Calculated properties

1. a-SiO2 with a surface OH coverage of 4.1 per nm², reaction O-[C6H15Si]* + MoO2Cl2 → O-MoOCl2(O[C6H15Si])* at a full inhibitor layer of butyl(dimethylamino)dimethylsilane (bound by SiMe2(nBu)(NMe2) + H* → SiC6H15* + C2H7N; 2.1 per nm²), surface cell area 1.45 nm², p = 10 Pa: transition-state theory on rev-vdW-DF2//r2SCAN+rVV10 (remark: not checked against measurements; one patch of a glass that a learned potential made; the slab has a lower form; with estimated vibrations) log10 of the rate constant of the reaction from the adsorbed state in s⁻¹ (400 °C) -1.8